{"formula": "NiSi3P4", "sg": "P-43m", "xc": "an optimally tuned hybrid (PBE-based)", "theoretical excess of the least direct gap over the band gap, by the optimally tuned hybrid [eV]": 0.25, "tuned share of exact exchange at short range [%]": 5.7, "spread of the Wannier function that it's tuned on [Å²]": 2.14}